DFT results

* zinc-blende indium nitride, substitutional Mn impurity at the In site (Mn_In), 1 in every 16 substituted: AM05 net spin magnetic moment per cell 0.002 Bohr magnetons, maximum local spin moment 0.001 Bohr magnetons
* Sr₃ZrTiRuO₉ (P3m1, #156), substitutional La impurity at the Sr site (La_Sr) (site 2 of 3), doped with 11.1% lanthanum: HSEsol net spin magnetic moment per cell 5 Bohr magnetons, maximum local spin moment 1.013 Bohr magnetons
* Sn₂GeS₂Se₄, substitutional As impurity at the Se site (As_Se) (site 1 of 4) in a sheet, doped with 25% arsenic: PBE+D3(BJ) (remark: doubtful) net spin magnetic moment per cell 0.000 Bohr magnetons, maximum local spin moment 0.000 Bohr magnetons
* ordered Mo₀.₅W₀.₅S₂ (P-6m2, #187), neutral native Mo interstitial (Moᵢ), 24-atom simulation cell, -1% equibiaxial strain parallel to (0001): PBE0 (remark: doubtful) net spin magnetic moment per cell 0.500 Bohr magnetons, maximum local spin moment 0.067 Bohr magnetons